Simulation summary

Q: What does PBEsol give for IrCo2 in P-3m1 (remark: not the ground state)?
A: The longitudinal acoustic velocity (polycrystalline average) is 5.662 km s⁻¹, the polycrystalline shear wave velocity is 3.182 km s⁻¹ and the Debye temperature (elastic) is 461.2 K.

Task: estimate the LAK result for La$_3$TiAl$_2$O$_9$ in P4/mmm, No. 123 (remark: doubtful).
Answer: total magnetic moment per atom 0.06 μB per atom

Q: What does MACE-MPA-0 (machine-learned potential) give for WO2 in P42/mnm (on the lattice of PbO2)?
A: The frequency of the lowest Γ-point optical mode (negative values denote imaginary frequencies) is 52.21 1/cm.

Task: estimate the PBE result for Sc2AlN3 in P-3m1.
Answer: unit-cell parameter a 3.105 Å, unit cell dimension c 7.554 Å, ρ$_{calc}$ 4.184 g/cc and mean NN distance 2.174 Å